r2SCAN predicts that the point defect Cl_Se (site 1 of 3) in Ge₃La₈Se₅ (space group R3̄m) (substituted fraction x = 1/10) has a D(E) averaged from about 0.4 eV below to about 0.4 eV above EF of 0.324 states/eV per atom.
PBEsol gives Ge substituting for Al (10-fold site) in LaMn4Al8 (space group C2/m) (1 in 16) (remark: not the ground state) a D(E) averaged from about 0.4 eV below to about 0.4 eV above EF of 0.709 states/eV per atom, a spin polarization P close to the Fermi level of -14.49 %, a total spin moment per cell of 17.07 Bohr magnetons and a largest on-site spin moment of 2.226 Bohr magnetons.
HISS predicts that Ge₃Mo₁₂Pt (space group Pmmm) has a D(E) averaged from about 0.4 eV below to about 0.4 eV above EF of 0.391 states/eV per atom.
r2SCAN gives the point defect V_Ni× (site 2 of 3) in Ni₇Ti (space group P6̄m2) (24-atom supercell) a D(E) averaged from about 0.4 eV below to about 0.4 eV above EF of 1.074 states/eV per atom, a spin polarization P close to the Fermi level of -54.77 % and a largest on-site spin moment of 0.724 Bohr magnetons.